When AsO4Ta (space group I4_1/a, No. 88) is calculated with DFT-PBEsol (remark: without LO-TO splitting), the highest Γ-point phonon frequency is 757 cm^-1. We ran Stillinger-Weber (force field) on ordered ZnS0.625Te0.375 (space group P3m1, No. 156) and found that its elastic modulus C44 is 25.06 GPa, its ν_VRH is 0.350, its polycrystalline longitudinal sound velocity is 5.626 km/s, its transverse sound velocity vt of the polycrystalline aggregate is 2.702 km/s and its Debye temperature derived from elastic moduli is 317.6 K. When AlHgPSe (space group R3m, No. 160) is calculated with PET-OMat-S (machine-learned potential), the formation enthalpy is -0.38 eV atom⁻¹. We ran PET-OMat-S (machine-learned potential) on In3GaAlN5 (space group R3m) and found that its lowest Γ-point phonon frequency excluding acoustic modes (imaginary reported as negative) is 60.00 cm^-1. When CdKNaTe2 (space group I-4m2, No. 119) is calculated with WC, the computed bandgap is 0.94 eV. When K2MgC2O6 (space group R-3m) is calculated with DFT-PBEsol, the lowest Γ-point phonon frequency excluding acoustic modes (imaginary reported as negative) is 70.03 cm^-1. When Ni3O6Pt (space group R3, No. 146) is calculated with DFT-PBEsol, the formation enthalpy is -0.73 eV atom⁻¹. We ran PBEsol+SOC on HfSTe (space group C2/m, No. 12) and found that its mean density of states in a window of roughly ±0.2 eV centred on EF is 0.152 states/eV per atom. When BeMg2S4Zn (space group P-42m, No. 111) is calculated with DFT-r2SCAN, the average ε∞ is 4.455, the directionally averaged long-wavelength refractive index is 2.111 and the refractive index difference ne − no is -0.032. We ran DFT-r2SCAN on BrClILi3 (space group Cc, No. 9) (biaxially strained by +1.5% in the (100) plane) and found that its cell length a is 7.202 Å, its lattice parameter b is 12.70 Å, its c lattice constant is 7.334 Å, its ρ is 2.773 g cm⁻³, its avg. NN distance rNN is 2.482 Å and its distance from lithium to the closest atom in its first coordination shell is 2.377 Å. When F3PdTl (space group Pm-3m, No. 221) is calculated with PBEsol+DMFT, the maximum PM-phase persistent d-shell moment is 1.821 Bohr magnetons and the largest instantaneous d-shell magnetic moment is 1.866 Bohr magnetons. When CuPt2Sc (space group I4/mmm, No. 139) is calculated with DFT-HSE06, the atomic volume is 15.3 Å³ per atom. When 1T-S2V (+2.4% strain along the [11-20] axis, no transverse cell relaxation) is calculated with r2SCAN+D3(BJ), the avg. NN distance rNN is 2.348 Å, the distance from vanadium to the closest atom in its first coordination shell is 2.348 Å and the longest V–neighbour distance in the first coordination sphere is 2.369 Å. We ran DFT-r2SCAN on BaBiSb2 (space group C2/m, No. 12) (remark: doubtful: the gap is so narrow that the bands may be crossed or inverted) and found that its computed bandgap is 0.10 eV. We ran DFT-r2SCAN on CaHfSb (space group P4/nmm, No. 129) and found that its ρ is 7.199 g cm⁻³, its avg. NN distance rNN is 3.083 Å, its cell length a is 4.343 Å, its c lattice constant is 8.322 Å and its mean Hf-site bond distance (CN = 8) is 3.060 Å. We ran SCAN+rVV10 on SeSnY2 (space group R-3m, No. 166) and found that its computed bandgap is 0.00 eV.